Calculated properties

r²SCAN run on Pr5Pt3Au (P63/mcm) finished: shear modulus = 9 GPa, Young's modulus = 26 GPa
r²SCAN+rVV10 run on copper silver selenide (AgCuSe) (P212121) finished: shear modulus = 19 GPa, Young's modulus = 51 GPa
PBE run on La3Mg4Ag2 (P-6) finished: shear modulus = 12 GPa, Young's modulus = 34 GPa
PBE run on Ga2Zr4NbN3 (R3m) finished: shear modulus = 101 GPa, Young's modulus = 251 GPa
r²SCAN+rVV10 run on elpasolite Cs2NaScBr6 (Fm-3m) finished: shear modulus = 13 GPa, Young's modulus = 33 GPa
r²SCAN run on CoBe (Pm-3m) finished: shear modulus = 119 GPa, Young's modulus = 299 GPa
r²SCAN run on LaPtAl3 (I4mm) finished: shear modulus = 49 GPa, Young's modulus = 126 GPa
r²SCAN run on ThNiAl3 (I4mm) finished: shear modulus = 68 GPa, Young's modulus = 169 GPa
r²SCAN+rVV10 run on Cs2TaBr4F2 (C2/m) finished: shear modulus = 7 GPa, Young's modulus = 17 GPa
r²SCAN run on CdNi3S4 (Pm-3n) finished: shear modulus = 35 GPa, Young's modulus = 95 GPa
r²SCAN run on Ta4NbAs2P3 (P63/mmc) finished: shear modulus = 119 GPa, Young's modulus = 298 GPa
r²SCAN+rVV10 run on LiTiF5 (P4/n) finished: shear modulus = 18.8 GPa, Young's modulus = 46.8 GPa